Simulation summary

* amorphous InGaZnO4 of low density (5.24 g/cm³), In atom (bonded to 5 O; 3.47 Å from the defect) at an O vacancy holding two H (charge 0; as two H on metals; the missing O was bonded to 2 In and 1 Ga; nearest metals Ga at 1.8 Å, In at 2.3 Å, In at 2.4 Å, Ga at 3.2 Å and Ga at 3.4 Å): HSE06 on r²SCAN geometries (remark: such values missed their lab check, which had only other elements; a learned potential made the glass) ¹¹⁵In NQCC (C_Q) 196 MHz
* amorphous indium gallium zinc oxide with an atomic ratio of In:Ga:Zn = 10:1:1, In atom (bonded to 5 O at 2.07 to 2.28 Å) (the higher in coupling of 2 such), defect-free quenched configuration #1: r²SCAN (remark: such values missed their lab check, which had only other elements; a learned potential made the glass) ¹¹⁵In NQCC (C_Q) 227 MHz, quadrupolar asymmetry parameter η$_Q$ 0.20
* amorphous InZnO_x (In/Zn = 2/1), In atom (bonded to 6 O; 3.29 Å from the defect) at interstitial H (charge -1; as H on metal; nearest metals Zn at 1.7 Å, In at 2.0 Å, Zn at 2.7 Å, In at 2.8 Å and In at 3.2 Å): HSE06 on r²SCAN geometries (remark: such values missed their lab check, which had only other elements; a learned potential made the glass; usually not the lowest form at this charge) ¹¹⁵In NQCC (C_Q) 117 MHz
* amorphous In-Ga-Zn oxide (In:Ga:Zn = 2:1:3), In atom (bonded to 5 O at 2.03 to 2.19 Å), defect-free, quenched sample 2: r²SCAN (remark: such values missed their lab check, which had only other elements; a learned potential made the glass) ¹¹⁵In NQCC (C_Q) -327 MHz, quadrupolar asymmetry parameter η$_Q$ 0.72